First-principles data

When an O atom (bonded to 2 Ga and 2 Zn; 3.18 Å from the defect) at an O vacancy (charge 0; the missing O was bonded to 2 Ga and 1 Zn; nearest metals Ga at 1.5 Å, Ga at 1.6 Å, Zn at 2.4 Å, Ga at 3.3 Å and Zn at 3.5 Å) in amorphous phase of In-Ga-Zn-O with 1:3:6 cation stoichiometry is calculated with LAK on r²SCAN geometries (remark: such values missed their lab check; a learned potential made the glass), the electric quadrupole coupling constant C_Q of the O-17 nucleus is 2.20 MHz.
When the reaction SiI3OCH3* → SiI2OCH3* + I* on Si-terminated HfSi(210) (axes b < c < a) is calculated with harmonic transition-state theory on r²SCAN+rVV10//rev-vdW-DF2 (remark: the same calculation in rev-vdW-DF2 missed its lab check on barriers; an adsorbate has partly split; it probably has a faster way to split), the log10 kf(200 °C) in s⁻¹ is 11.8, the log10 kf(300 °C) in s⁻¹ is 11.9 and the log10 kf(400 °C) in s⁻¹ is 12.0.
When ZrC (space group Fm-3m, #225) (sheared along [11-2] on (111), cell otherwise free to relax) is calculated with RPBE, the Cauchy shear stress τ under 1.4% shear deformation is 2.26 GPa, the Cauchy shear stress τ under 3.5% shear deformation is 5.74 GPa, the Cauchy shear stress τ under 7% shear deformation is 11.6 GPa, the Cauchy shear stress τ under 10.5% shear deformation is 17.2 GPa and the Cauchy shear stress τ under 14% shear deformation is 22.6 GPa.
We ran r²SCAN on K migration by the vacancy mechanism in AuAl2 (space group Fm-3m) (on Al's site, paired with a vacancy of Al) (remark: this method missed its lab check; may not be converged with the cell's size) and found that its Ea for diffusion at constant cv is -0.17 eV.
When an In atom (bonded to 5 O and 1 H; to 6 O without the defect; 2.02 Å from the defect) at an O vacancy holding one H (charge +1; as H on metal; the missing O was bonded to 2 In and 2 Ga; nearest metals Ga at 2.0 Å, In at 2.0 Å, In at 2.2 Å, Ga at 2.5 Å and Ga at 3.7 Å) in amorphous oxide of In and Ga in the atomic ratio 2:1 is calculated with r²SCAN (remark: not checked against measurements; a learned potential made the glass; without the cell's charged background, about 0.2 eV higher per unit of positive charge; with the core hole its sign may differ), the In 1s XPS binding energy shift (initial-state approximation) referenced to the mean of all In sites in the defect-free film is -0.05 eV and the initial-state contribution to the In 1s binding energy shift, referenced to the same atom with no defect present is 0.40 eV.
We ran harmonic transition-state theory on rev-vdW-DF2 on the reaction Ru(cod)(CO)3* → Ru(cod)(CO)2* + CO* on Ru(0001) precovered with 7.5 NH per nm² (1.59 nm² cell, cod: 1,5-cyclooctadiene) (remark: this method missed its lab check on clean surfaces' barriers; the layer has a lower arrangement that the search missed; may be too fast, as any rise to the separated fragments isn't counted) and found that its log10 of the reactive sticking coefficient at 300 °C, neglecting site blocking by the layer is 0.0.
We ran DD-PBE0 on HSE06 geometries on a C–Cl defect pair (CO–ClO) in β-Ga2O3 (space group C2/m, #12) (charge 0, spin 1/2, on the O site with 3 Ga at a mean 1.91 Å and the O site with 4 Ga at a mean 2.01 Å, about Cs symmetry, nucleus: Ga with 5 O at 1.91 to 2.09 Å and 1 C at 2.19 Å, 2.19 Å from the atom with the most spin) (remark: this charge is never the stable one) and found that its ⁶⁹Ga quadrupolar coupling constant CQ is 10.8 MHz and its net spin within the atom's Voronoi cell is 0.087 electrons.
We ran r²SCAN+rVV10 on Li/Al co-doped zinc-blende ZnO (4.17% Li and 4.17% Al, as fractions of cation sites) (cell and ions relaxed to zero stress, single Zn44Li2Al2O48 SQS cell) and found that its effective coordination number around O is 3.9 and its average length of bonds to O is 1.951 Å.
We ran rev-vdW-DF2 on 1L H-MoTe2 on polar 1L CuBiP2S6 (√3×√3 on 1×1 cells, rotated by 30°, the polar layer strained to fit, the polar layer's dipole away from H-MoTe2, which lies on its side without the Cu) (remark: not checked against measurements; sensitive to the choice of valence shells) and found that its interlayer binding energy Eb is 19.78 meV Å⁻² and its interlayer separation measured between the facing planes of atoms is 3.310 Å.
We ran GGA-PBEsol on the band of the antisymmetric Hf-O stretch of OH bonded to two Hf (mixed with the symmetric Hf-O stretch of OH bonded to two Hf; bend of OH bonded to two Hf; 4 modes per cell) on (001) facet of monoclinic HfO2 hydroxylated to 7.6 bridging OH sites per nm² (1.1 nm² surface cell) (remark: not checked against measurements; less sure, as it couples to atoms that were held) and found that its IR intensity per cell with the field normal to the surface is 0.5 km/mol.
We ran r²SCAN+rVV10 on strontium on the hafnium sublattice at the 90-degree head-to-tail (011) domain wall in Pca21-phase HfO2 (twin law (a,c,b) exchanging the b and c axes, defect in the -2 charge state at (0, 0, 0) of the nonpolar parent structure, one every 74 Å² of wall, wall migration path keeping each O in its own cation tetrahedron) (remark: not checked against measurements) and found that its domain-wall propagation barrier in the absence of the defect, at equal wall area is 0.069 eV.
When a Ga atom (neighbours O at 1.81, 1.87 and 1.93 Å; nearest metal Ga at 2.97 Å; 1.5 Å from the defect) with the most spin in its sphere at an O vacancy (charge +1; the missing O was bonded to 3 Ga; nearest metals Ga at 1.5 Å, Ga at 1.7 Å, Ga at 3.0 Å, Ga at 3.2 Å and Ga at 3.6 Å) in amorphous oxide of Ga and Zn in the atomic ratio 5:1 is calculated with HSE06 on r²SCAN geometries (remark: a learned potential made the glass; this form is never the stable one in HSE06), the s-orbital spin population in the atom's PAW sphere is 0.058 electrons, the l = 1 projected spin population in the atom's PAW augmentation sphere is 0.083 electrons and the d component of the site-projected spin magnetisation (PAW sphere) is 0.017 electrons.
When chlorine interstitial defect in a-In-Zn-O, In/Zn = 1/5 (at a site where it rests at charge -1 as a chloride ion, with Cl bonded to Zn at 2.44 Å, Zn at 2.57 Å, Zn at 2.76 Å, In at 2.76 Å, Fermi level at the conduction band minimum, against ½Cl2) is calculated with DD-PBE0 (remark: a learned potential made the glass; not checked against measurements; one site in one model), the ΔEf (charge -1) is -0.53 eV.
When diffusion of the pair of substitutional Nb and a vacancy on Al sites along the Σ5 (210)[001] symmetric tilt grain boundary in L12 Al3Sc is calculated with GGA-PBEsol (remark: not checked against measurements), the E_segr vs the same defect in bulk Al3Sc (<0 = bound) is -1.25 eV.
When a Si vacancy (charge +1; spin moment 1 μB; 1.4 Å into the 4H-SiC from the interface at the C face (000-1) of 4H-SiC; nearest its centre are C at 0.5 Å, C at 1.6 Å and C at 1.7 Å) in a stack of SiO2 on the polar planes of SiC (4H polytype) is calculated with PBEsol on HSE06 geometries (remark: atoms' shifts narrowly missed their lab check; one small model of the interface; atoms move off their sites), the defect-induced initial-state Si 2p binding-energy shift for one atom 2.9 Å from the defect center (higher-valued of 2 site types at that distance) is 0.59 eV, the defect-induced initial-state Si 2p binding-energy shift for one atom 3.0 Å from the defect center (3rd highest value among 3 site types at that distance) is 0.32 eV, the defect-induced initial-state Si 2p core-level shift averaged over 2 atoms at 3.0 Å from the defect centre, 2nd highest of the 3 groups at that distance is 0.47 eV, the defect-induced ΔEB(Si 2p) (initial state, one atom 3.0 Å from the defect center, highest of 3 distinct values there) is 0.55 eV, the initial-state contribution to the defect-induced O 1s binding-energy shift of an atom 3.0 Å from the defect's center is 0.64 eV and the change in Si 2p binding energy on introducing the defect (initial-state model, single atom, lower in value of 2 kinds of site 3.1 Å from the defect centre) is 0.29 eV.
When interfacial Zr at coincident Mo(110)/Ru(0001) (interfacial solute density of one atom per 1.05 nm², 15:16 surface cells in coincidence at 24.7°, ruthenium layer strained by 3% and 0.9%) is calculated with r²SCAN (remark: not checked against measurements; an idealized interface, with no sites tried inside the Ru), the free-surface segregation energy in molybdenum, solute on the Mo fracture surface, referenced to a bulk substitutional site (negative if bound) is -1.05 eV.
When the gas-phase insertion SiH(N(CH3)2)3 + SiCl2 → CH3N(CH3)Si(N(CH3)2)(SiHCl2)N(CH3)CH3 is calculated with PBE0-D3(BJ)//ωB97X-D3(BJ) (remark: the same calculation in ωB97M-V missed its lab check on activation energies), the enthalpy barrier at 298 K with respect to the free reactants on the singlet potential energy surface is 8.5 kJ mol⁻¹.
We ran RPBE on r²SCAN geometries on Nb substituting for Ta in amorphous Cu50Ta50 (mean value over the sites sampled) (remark: the same calculation in r2SCAN missed its lab check; a learned potential made the glass; only 2 sites gave a value; sites were chosen for an easy hop of the host's atom) and found that its activation energy offset from tantalum self-diffusion by vacancy hopping (migration energy difference minus vacancy binding energy) is -0.07 eV.
We ran HISS + one-dimensional multiphonon theory with HSE06 coupling on a Mg–Zn defect pair (MgZn–ZnGa) in ZnGaInO4 (space group P2/m, #10) (cation-ordered structure, total magnetic moment 1 μB for q = 0 and 0 μB for q = -1) (remark: other routes probably dominate; such values missed their lab check badly, and real capture can be far faster) and found that its direct NMP electron capture cross section, 300 K, charge state 0 is 8.8e-23 cm².
When B_{i} migration in HfC (space group Fm-3m, #225) is calculated with r²SCAN+rVV10 + harmonic transition-state theory on rescaled r²SCAN geometries and vibrations (remark: not checked against measurements; most of the impurity would be trapped at vacancies, so a measured diffusivity would be lower), the log10 of the diffusion coefficient in m²/s at 100 °C is -15.9, the log10 of the diffusion coefficient in m²/s at 400 °C is -11.9, the log10 of the diffusion coefficient in m²/s at 800 °C is -10.0, the activation energy for diffusion from the Arrhenius slope at 400 °C is 0.67 eV and the log10 of the diffusion pre-exponential factor D0 (m²/s) at 400 °C is -6.9.
We ran harmonic transition-state theory on optB88-vdW//rev-vdW-DF2 on the reaction CuI* → Cu* + I* on Al-terminated θ-CuAl2(001) precovered with 6.2 C2H5 per nm² (1.46 nm² cell) (remark: the same calculation in rev-vdW-DF2 missed its lab check on clean surfaces' barriers; the surface itself rearranges; the layer rearranges into a higher form than its reference, and a lower one may exist; the layer has a lower arrangement that the search missed; the barrier may be too high, as the path starts above the reactants' lowest state; the saddle has no imaginary mode on a rigid slab) and found that its log10 kf(200 °C) in s⁻¹ is 4.9, its log10 kf(300 °C) in s⁻¹ is 6.2 and its log10 kf(400 °C) in s⁻¹ is 7.0.
We ran RPBE//rev-vdW-DF2 on PH3 on Al/Cu-terminated η2-CuAl(001) (axis setting b < c < a) (remark: the same calculation in rev-vdW-DF2 missed its lab check) and found that its Ead (negative = bound) is -0.27 eV.
When Be on In's site next to Si on In's site in zinc-blende InP (space group F-43m) (charge 0, Cs symmetry, local vibrational mode: the 3rd highest of 12 found about its light atoms) is calculated with r²SCAN (remark: further local modes may be missing; the cell may be too small), the harmonic vibrational frequency shift on substituting ³⁰Si for the defect's ²⁸Si is -8.1 cm^-1.
When an O atom (neighbours Ga at 1.86 Å (which has 4 O), Ga at 1.90 Å (4 O), Zn at 2.08 Å (5 O); 2.82 Å from the defect) at an O vacancy holding one H (charge +1; as H on metal; the missing O was bonded to 2 Ga and 1 Zn; nearest metals Ga at 1.8 Å, Zn at 2.0 Å, Ga at 2.8 Å, Zn at 3.3 Å and Ga at 3.5 Å) in amorphous phase of In-Ga-Zn-O with 1:3:2 cation stoichiometry is calculated with r²SCAN (remark: not checked against measurements; a learned potential made the glass; includes a lasting rearrangement of the glass; without the cell's charged background, about 0.2 eV higher per unit of positive charge; with the core hole its sign may differ), the O 1s XPS binding energy shift (initial-state approximation) referenced to the mean of all O sites in the defect-free film is 0.10 eV and the initial-state contribution to the O 1s binding energy shift, referenced to the same atom with no defect present is -0.53 eV.
We ran BEEF-vdW on rev-vdW-DF2 geometries on an ordered monolayer of the carboxylic acid C7H5F9O2 (R-COOH → RCOO* + ½ H2, R = 1H,1H,2H,2H-perfluorohexyl) on bare Au(111) (3.43 molecules per nm², 1 per cell) (remark: not checked against measurements; without the herringbone reconstruction) and found that its per-molecule reaction energy ΔEr (from the uncoated surface and gaseous reactant, ΔEr < 0 favorable) is 0.04 eV and its Φ_bare is 5.37 eV.
We ran r²SCAN on Pd at the Mg position (PdMg) in periclase (MgO) (q = +2) (remark: such values missed their lab check) and found that its O 1s binding-energy shift from the defect-free crystal in the initial-state approximation (average of 6 atoms 2.0 Å from the defect center) is 2.22 eV.
We ran HSE06 on r²SCAN geometries on a Ga atom (neighbours O at 1.84, 1.89 and 2.14 Å; H at 1.80 Å; nearest metal Zn at 2.70 Å; 1.8 Å from the defect) with the most spin in its sphere at an O vacancy holding one H (charge 0; as H on metal; the missing O was bonded to 2 Ga and 1 Zn; nearest metals Ga at 1.8 Å, Zn at 2.0 Å, Ga at 2.4 Å, Ga at 2.6 Å and Zn at 3.2 Å) in amorphous Ga-Zn oxide (Ga:Zn = 2:1) (remark: not checked against measurements; a learned potential made the glass; it may ionize in a larger cell; this method's Ga and In couplings were 30 to 70% too small in two measured radicals; the isotropic part lacks core polarization; this form is never the stable one in HSE06) and found that its ⁶⁹Ga Fermi-contact hyperfine constant is 2490 MHz, its ⁶⁹Ga hyperfine tensor eigenvalue closest to zero is 2419 MHz, its gallium-69 principal hyperfine parameter A of intermediate magnitude is 2427 MHz and its largest-magnitude principal value of the ⁶⁹Ga hyperfine tensor is 2624 MHz.
When a slab model of the tetragonal Hf0.5Zr0.5O2 (100) surface (P42/nmc, free-standing, 8 cation layers) (indexed with a 3.6 × 3.6 × 5.2 Å unit cell, Hf and Zr alternating plane by plane, on every face 1 × (3 O substituted by 2 N) per 37 Å² cell) is calculated with r²SCAN+rVV10 (remark: not checked against measurements; it may have no barrier to the lower form; only metastable; the k-mesh can miss a band edge), the electron affinity from the bulk band edge for the surface with the higher vacuum level is 1.64 eV and the Eea relative to the bulk conduction-band edge (face with the lower vacuum energy) is 1.42 eV.
When H_i close to the Ge(001)–Al2O3 boundary (0.3 Å into the Ge from interface 2, the lower (001) face of Ge against Al2O3, bonded to 1 O at charge +1, bonded to 1 O at charge -1) is calculated with HSE (remark: one site in one model; one charge is only metastable; its rebonding leaves an atom further out short of a bond; this method missed its lab check), the (+1/0) charge transition level above the Ge VBM is 2.31 eV, the trap depth below the Ge conduction band, +1/0 transition is -1.64 eV, the +1/0 CTL referenced to the VBM of amorphous Al2O3 is 4.56 eV and the Ec − E(+1/0), amorphous Al2O3 is 0.88 eV.
When Zn at the Zr position (ZnZr) in m-ZrO2 (overall spin moment 2 μB when the defect charge is +2, 1 μB when it is +1) is calculated with DD-r²SCAN (remark: the same atoms are lower as another defect; one charge is never the lowest (negative U); such values missed their lab check), the ħΩ (charge +2, +2/+1 configuration coordinate) is 28 meV, the ΔE_rel at q = +1, initial geometry q = +2 is 1.43 eV, the S (q = +1, from the q = +2 geometry) is 41, the ħΩ (charge +1, +2/+1 configuration coordinate) is 30 meV and the emission FWHM at 0 K for electron capture in charge state +2 is 0.53 eV.
When W_3 on NH-terminated TiN(111), NH filling every site of the next N layer (minimum-energy surface-parallel geometry) is calculated with r²SCAN+rVV10 (remark: an idealized termination), the shortest W-W distance in the cluster is 2.63 Å, the sum of the Bader charges of the cluster atoms is 2.31 e, the cluster-projected net spin moment, Hirshfeld scheme is 1.3 μ_B and the adhesion energy of the cluster to the support, without cluster relaxation energy (positive = attractive) is 8.39 eV.
When the gas-phase ion-pair formation e⁻ + Co(CO)(NO)(PMe3) → Co(NO)(PMe3)⁻ + CO⁺ + e⁻ is calculated with PBE0-D3(BJ)//ωB97X-D3(BJ) (remark: not checked against measurements; a structure keeps a stray imaginary mode), the thermodynamic threshold (T = 0 K) is 15.33 eV.